formula & symmetry & theory & result \\
\hline
Ti4GeC2As & P-6m2 & DFT (r2SCAN) & G-modulus 114 GPa; Young's modulus E 280 GPa; Poisson's ratio 0.23; density ρ 5.66 g/cm3; modulus of hydrostatic compression 171 GPa; universal anisotropy index A^U 0.12 \\
TaCuAu & P-6m2 & DFT (r2SCAN) & magnitude of the Cu quadrupole coupling constant 21.7 MHz; position of the highest-frequency peak in the copper NQR spectrum 10.8 MHz \\
NiCu3 & Imm2 & DFT (r2SCAN) & g(E_F) 0.49 per eV per atom \\
SrLaMg2Co & P4/mmm & DFT (r2SCAN) & elastic tensor component C11 68.9 GPa; elastic tensor component C12 5.3 GPa; elastic tensor component C13 15.9 GPa; elastic tensor component C33 109 GPa; elastic tensor component C44 21.4 GPa; elastic tensor component C66 12.5 GPa \\
Tl3PuF7 & Cm & DFT (r2SCAN) & magnetisation μ_0M 0.21 T \\
Rb2CuSbCl6 & Fm-3m & r²SCAN + SOC & valence-band spin splitting 0.00 meV; spin-splitting coefficient α_VB 0.00 eV Å; magnitude of the conduction-band spin splitting 0.00 meV; spin-splitting coefficient α_CB 0.00 eV Å \\
Cs3MgSn2Cl9 & P-3m1 & r²SCAN+rVV10 & mean Bader basin volume V_Bader of Cs 39.3 Å3; mean Bader basin volume V_Bader of Mg 5.5 Å3; mean Bader basin volume V_Bader of Sn 20.7 Å3; mean Bader basin volume V_Bader of Cl 32.9 Å3 \\
EuGdH4 & P4/mmm & DFT (r2SCAN) & g(E_F) 0.36 per eV per atom \\